First-principles data

r²SCAN+rVV10 with HSE06 band edges run on W(100) [Im3̄m] on a cubic Gd₂Ti₂O₇(100) substrate (remark: this method failed a lab check: a barrier's change between two metals on one substrate; 4f levels left out) finished: electron barrier = 0.458 eV, hole barrier = 4.03 eV
r²SCAN+rVV10 with HSE06 band edges run on cubic ScPd₃(110) on a cubic BeTe(110) substrate (remark: this method failed a lab check: a barrier's change between two metals on one substrate) finished: electron barrier = 1.39 eV, hole barrier = 0.995 eV
r²SCAN+rVV10 with HSE06 band edges run on cubic Rh(110) on an orthorhombic InBr(110) substrate (remark: this method failed a lab check: a barrier's change between two metals on one substrate) finished: electron barrier = 0.793 eV, hole barrier = 0.513 eV
r²SCAN+rVV10 with HSE06 band edges run on Fm-3m Pd(100) on I4/mcm TlInSe2(100) (remark: this method failed a lab check: a barrier's change between two metals on one substrate) finished: electron barrier = 0.0321 eV, hole barrier = 0.916 eV
r²SCAN+rVV10 with HSE06 band edges run on cubic YH₂(110) on a cubic ZnS(110) substrate (remark: this method failed a lab check: a barrier's change between two metals on one substrate) finished: electron barrier = 1.01 eV, hole barrier = 2.39 eV
r²SCAN+rVV10 with HSE06 band edges run on YOF(0001)–Cu(001) interface finished: electron barrier = 3.07 eV
r²SCAN+rVV10 with HSE06 band edges run on Pnma HfSi(001) on P21/m Zn3Mo2O9(001) (remark: this method failed a lab check: a barrier's change between two metals on one substrate) finished: electron barrier = 1.27 eV, hole barrier = 3.13 eV
r²SCAN+rVV10 with HSE06 band edges run on Fm-3m InTe(100) on C2/m Al2O3(100) (remark: this method failed a lab check: a barrier's change between two metals on one substrate) finished: electron barrier = 3.21 eV, hole barrier = 3.43 eV
r²SCAN+rVV10 with HSE06 band edges run on cubic YB₆(110) on a trigonal La₂O₂S(011̄1) substrate (remark: this method failed a lab check: a barrier's change between two metals on one substrate) finished: electron barrier = 1.41 eV, hole barrier = 2.68 eV
r²SCAN+rVV10 with HSE06 band edges run on hexagonal Ti₂AlN(0001) on a hexagonal MoS₂(0001) substrate (remark: this method failed a lab check: a barrier's change between two metals on one substrate) finished: electron barrier = 0.767 eV, hole barrier = 0.679 eV
r²SCAN with HSE06 band edges run on La on AlP(110) (remark: this method failed a lab check: a barrier's change between two contacts on one III–V crystal; this method failed a lab check: a barrier's change between two nitrides or other such compounds on Si or Ge) finished: electron barrier = 0.564 eV, hole barrier = 1.69 eV
r²SCAN+rVV10 with HSE06 band edges run on Pm-3m RuAl(100) on I-4 BPO4(100) (remark: this method failed a lab check: a barrier's change between two metals on one substrate) finished: electron barrier = 1.85 eV, hole barrier = 7.79 eV
r²SCAN+rVV10 with HSE06 band edges run on ML PtSe₂ contacted by Co(101̄0) (remark: this method failed a lab check: a barrier's change between two contacts, against spectra) finished: electron barrier = 1.08 eV, hole barrier = 0.665 eV
r²SCAN+rVV10 with HSE06 band edges run on Fd-3m LaRu2(111) on P-3m1 HfS2(0001) (remark: this method failed a lab check: a barrier's change between two metals on one substrate) finished: electron barrier = 0.226 eV, hole barrier = 1.62 eV
r²SCAN+rVV10 with HSE06 band edges run on orthorhombic Ni₂Si(001) on an orthorhombic BaCl₂(100) substrate (remark: this method failed a lab check: a barrier's change between two metals on one substrate) finished: electron barrier = 2.33 eV, hole barrier = 3.92 eV
r²SCAN+rVV10 with HSE06 band edges run on rhombohedral Zr₃O(0001) on an orthorhombic InGaN₂(010) [wurtzite (10-10)] substrate (remark: this method failed a lab check: a barrier's change between two metals on one substrate) finished: electron barrier = 0.0967 eV, hole barrier = 1.50 eV
r²SCAN+rVV10 with HSE06 band edges run on P63/mmc Nd(0001) on P-3m1 CaZn2As2(0001) (remark: this method failed a lab check: a barrier's change between two metals on one substrate; 4f levels left out) finished: electron barrier = 0.749 eV, hole barrier = 0.464 eV
r²SCAN+rVV10 with HSE06 band edges run on tetragonal HfSiS(001) on a hexagonal CdSe(101̄0) substrate (remark: this method failed a lab check: a barrier's change between two metals on one substrate) finished: electron barrier = 0.0764 eV, hole barrier = 1.38 eV
r²SCAN+rVV10 with HSE06 band edges run on orthorhombic Cr₃C₂(001) on a SiO₂(001) [P4₃2₁2] substrate (remark: this method failed a lab check: a barrier's change between two metals on one substrate) finished: electron barrier = 3.23 eV, hole barrier = 4.37 eV
r²SCAN+rVV10 with HSE06 band edges run on P21/m TaSe3(001) on R-3 CaSnO3(0001) (remark: this method failed a lab check: a barrier's change between two metals on one substrate) finished: electron barrier = 3.84 eV, hole barrier = 0.968 eV
r²SCAN+rVV10 with HSE06 band edges run on ZnTiO₃(101̄4)–Pd(111) interface finished: electron barrier = 1.90 eV
r²SCAN+rVV10 with HSE06 band edges run on cubic NdSb(100) on a TiO₂(100) [P4₂/mnm] substrate (remark: this method failed a lab check: a barrier's change between two metals on one substrate; 4f levels left out) finished: electron barrier = 0.473 eV, hole barrier = 2.90 eV
r²SCAN+rVV10 with HSE06 band edges run on trigonal PtTe₂(0001) on an orthorhombic Pb₃O₄(100) substrate, lattice match 2 (remark: this method failed a lab check: a barrier's change between two metals on one substrate) finished: electron barrier = 0.0637 eV, hole barrier = 1.68 eV
r²SCAN with HSE06 band edges run on CdZnTe₂(001) with a Sb overlayer (remark: this method failed a lab check: a barrier's change between two contacts on one III–V crystal; this method failed a lab check: a barrier's change between two nitrides or other such compounds on Si or Ge) finished: electron barrier = 1.17 eV, hole barrier = 0.310 eV